According to LDA, RuPt5 [Cmmm] has a lowest optical phonon frequency at Γ (imaginary shown as negative) of 105.7 cm⁻¹.

According to MACE-MPA-0 (machine-learned potential), Lu3CuO6 [P-1, No. 2] (uniaxial strain ∥ [100]: +2%) has a lowest optical phonon frequency at Γ (imaginary shown as negative) of 76.41 cm⁻¹.

At the PBEsol level, V2InN [R-3m, No. 166] shows a lowest optical phonon frequency at Γ (imaginary shown as negative) of 102.5 cm⁻¹, an ab-plane electron-phonon resistivity at room temperature of 29.36 μΩ-cm, a c-axis resistivity due to electron-phonon scattering at room temperature of 29.53 μΩ-cm, an EPC constant λ of 0.611 and a conduction-electron mean free path at room temperature of 2.984 nm.

According to HISS, AgInSn2 [P4/mmm, No. 123] (strained +2.25% in shear between [100] and [001]) has a lowest optical phonon frequency at Γ (imaginary shown as negative) of 25.74 cm⁻¹.

At the LDA level, AlNbO4 [F-43m] shows a lowest optical phonon frequency at Γ (imaginary shown as negative) of 53.77 cm⁻¹.

According to PET-OMAD-S (machine-learned potential), Rb2AuCl [Cmcm, No. 63] (uniaxial strain ∥ [010]: -1.2%) has a lowest optical phonon frequency at Γ (imaginary shown as negative) of 23.66 cm⁻¹.

At the PBEsol level, ordered Cd0.75Zn0.25Se [I-42m, No. 121] shows a lowest optical phonon frequency at Γ (imaginary shown as negative) of 44.65 cm⁻¹.

At the HISS+SOC level, BeGaAlTe4 [I-4, No. 82] ((001)-plane biaxial strain: +0.8%) shows a lowest optical phonon frequency at Γ (imaginary shown as negative) of 75.56 cm⁻¹.

According to PBEsol, ordered CdI1.5Cl1.5 [C2, No. 5] ((001)-plane biaxial strain: +2%) has a lowest optical phonon frequency at Γ (imaginary shown as negative) of 20.81 cm⁻¹, an average high-frequency dielectric constant of 3.254 and a polarization-averaged long-wavelength refractive index of 1.804.

At the HSEsol level, KBeP [P-6m2, No. 187] shows a lowest optical phonon frequency at Γ (imaginary shown as negative) of 131.7 cm⁻¹.

At the r2SCAN level, Na2TlSbSe4 [I-42m, No. 121] (using the Na2TlPSe4 cell parameters) shows a lowest optical phonon frequency at Γ (imaginary shown as negative) of 27.61 cm⁻¹, an average high-frequency dielectric constant of 6.033 and a polarization-averaged long-wavelength refractive index of 2.456.

According to optB88-vdW, PdSe2Br6 [P-1, No. 2] has a lowest optical phonon frequency at Γ (imaginary shown as negative) of 41.14 cm⁻¹.

According to HSE06, MgZn2Te3 [Cmc21, No. 36] has a lowest optical phonon frequency at Γ (imaginary shown as negative) of 42.10 cm⁻¹.

At the r²SCAN+D3(BJ) level, LiO2Cl [Cmcm, No. 63] (under an applied pressure of 3 GPa) shows a lowest optical phonon frequency at Γ (imaginary shown as negative) of 46.06 cm⁻¹.

At the rVV10 level, TiPt2S2Se4 [P3m1, No. 156] (under an applied pressure of 2 GPa) shows a lowest optical phonon frequency at Γ (imaginary shown as negative) of 31.19 cm⁻¹.

According to PBEsol, Sc4NiIr3 [I4/mmm, No. 139] has a lowest optical phonon frequency at Γ (imaginary shown as negative) of 107.2 cm⁻¹, an ab-plane electron-phonon resistivity at room temperature of 13.82 μΩ-cm, a c-axis resistivity due to electron-phonon scattering at room temperature of 5.042 μΩ-cm, an EPC constant λ of 0.133 and a conduction-electron mean free path at room temperature of 18.10 nm.